Calculations on an inhibitor layer of aniline (bound by aniline + OH* → C6H6N* + H2O) on monoclinic HfO₂(1̄11) hydroxylated to 2.3 OH/nm² at terminal sites and 2.3 OH/nm² at bridging sites (1.31 nm² cell) with ωB97M-V//r2SCAN+rVV10 (remark: r2SCAN+rVV10 missed its lab check on layers' densities and losses) yield a ΔE_rxn per added molecule, 0 → 0.8 nm⁻² of 0.03 eV.